* Ca2 Pt3 Rh1 Sn4 (space group P-4m2, tetragonal): DFT (r2SCAN) density of states at the Fermi level 0.45 per eV per atom
* Mo5 W1 (space group C2/m, monoclinic): DFT (r2SCAN) density of states at the Fermi level 0.53 per eV per atom
* As2 Ca1 Co3 (space group C2/m, monoclinic): DFT (r2SCAN) density of states at the Fermi level 0.49 per eV per atom
* Ir1 La1 Ni1 (space group P-6m2, hexagonal): DFT (r2SCAN) density of states at the Fermi level 0.33 per eV per atom
* I8 Mn2 Tl3 (space group C2/m, monoclinic): r2SCAN+U+rVV10 density of states at the Fermi level 0.31 per eV per atom
* Fe4 Hf1 Rh1 (space group F-43m, cubic): DFT (r2SCAN) density of states at the Fermi level 0.69 per eV per atom
* Sb2 Ta1 Zr5 (space group I4/mcm, tetragonal): DFT (r2SCAN) density of states at the Fermi level 0.90 per eV per atom
* MgNi4Cu (space group F-43m): DFT (r2SCAN) density of states at the Fermi level 0.65 per eV per atom
* Au5 Sn1 Sr6 (space group Immm, orthorhombic): DFT (r2SCAN) density of states at the Fermi level 0.57 per eV per atom
* Al9 Cu2 Sr1 (space group I4<sub>1</sub>/amd, tetragonal): DFT (r2SCAN) density of states at the Fermi level 0.36 per eV per atom
* Cd3 F12 K1 Rb4 (space group Im-3m, cubic): DFT (r2SCAN) density of states at the Fermi level 0.29 per eV per atom
* Y4AgIn (space group P4/mmm): DFT (r2SCAN) density of states at the Fermi level 0.68 per eV per atom
* Ni2Si3 (space group P63/mmc): DFT (r2SCAN) density of states at the Fermi level 0.27 per eV per atom
* MgTa2Ru5B2 (space group P4/mbm): DFT (r2SCAN) density of states at the Fermi level 0.51 per eV per atom
* HoPtSi (space group Pnma): DFT (r2SCAN) density of states at the Fermi level 0.40 per eV per atom
* Ba3BiRu2O9 (space group P-3m1): DFT (r2SCAN) density of states at the Fermi level 0.20 per eV per atom
* Al2 Pt5 Zn1 (space group Cmmm, orthorhombic): DFT (r2SCAN) density of states at the Fermi level 0.14 per eV per atom
* Al1 Ni2 Y1 (space group P6<sub>3</sub>/mmc, hexagonal): DFT (r2SCAN) density of states at the Fermi level 0.52 per eV per atom
* SrIrZnSn2 (space group P4/nmm): DFT (r2SCAN) density of states at the Fermi level 0.42 per eV per atom
* As4 Ni7 Zr3 (space group C2/m, monoclinic): DFT (r2SCAN) density of states at the Fermi level 0.53 per eV per atom
* Ti2IrTe6 (space group C2/m): r2SCAN+rVV10 density of states at the Fermi level 0.26 per eV per atom
* Ni1 S4 Ti2 (space group C2/m, monoclinic): DFT (r2SCAN) density of states at the Fermi level 0.32 per eV per atom
* Bi2 Ga1 Pd8 (space group C2/m, monoclinic): DFT (r2SCAN) density of states at the Fermi level 0.35 per eV per atom
* Al1 Fe1 Ru2 (space group P4/mmm, tetragonal): DFT (r2SCAN) density of states at the Fermi level 0.66 per eV per atom